compound & case & method & result \\
\hline
zinc-blende Si$_{0.5}$Ge$_{0.5}$ & Ge-site B (B$_\text{Ge}$), an ordered alloy, charge -1, Td symmetry & RPBE at r²SCAN's lattice & mean distance from B to 4 Si neighbours (for the defect's B, 64-site cell, one k-point) 2.088 Å \\
c-elemental silicon & B–Li defect pair (B$_\text{Si}$–Li$_\text{i}$), charge 0, C3v symmetry & RPBE at r²SCAN's lattice & mean distance from B to 4 Si neighbours (for the defect's B, 64-site cell, one k-point) 2.122 Å; bond length Li-B (at the defect, 64-site cell, one k-point) 2.224 Å \\